DFT results

DFT-PBEsol predicts that Na2H2OTe in Pm has a volume per atom of 17.7 A^3/atom.

DFT-PBE gives KNaPb7 in P3m1 a volume per atom of 35.9 A^3/atom.

SevenNet-0 (machine-learned potential) gives PbSrHf2O6 in P4/mmm a G_H of 87.37 GPa, an E_VRH of 223.2 GPa, a C11 of 323.9 GPa, a C12 of 89.49 GPa, a C13 of 88.98 GPa and a C33 of 322.8 GPa.

DFT-PBE predicts that a freestanding sheet of Bi2Sb4Te9 (biaxial strain ε_∥ = +1%) has a hole effective mass (harmonic mean over directions) of 1.174 m_0, an elastic strain energy of 1.415 meV/atom and an average in-plane stress σ_2D (+ tensile, − compressive) of 0.679 N/m.